Simulation summary

Q: What does TASK give for W substituting for In, with H added, near the a-HfO2/a-In3GaZn2O8 interface (6.6 Å into the a-In3GaZn2O8 from interface 1) (remark: one site in one model; shallow levels aren't counted)?
A: The equilibrium charge state for EF = E_VBM of a-In3GaZn2O8 is 4 e and the most stable charge state when EF lies at the CBM of a-In3GaZn2O8 is 3 e.

Task: estimate the HSE06 result for an O-vacancy defect with NH added, near the a-Al2O3/a-In3GaZn2O8 heterointerface (0.4 Å into the a-In3GaZn2O8 from interface 1) (remark: one site in one model; shallow levels aren't counted; includes a wider rearrangement of the stack).
Answer: equilibrium charge state for EF = E_VBM of a-In3GaZn2O8 4 e and most stable charge state when EF lies at the CBM of a-In3GaZn2O8 0.00 e